Simulation summary

We ran GGA-PBEsol on antipolar orthorhombic (Pbca) HfO2 (clamped to the polar phase's (001) plane at -3% biaxial strain, in its own lowest orientation) (remark: not checked against measurements) and found that its energy relative to the polar Pca21 film is -92.4 meV per formula unit.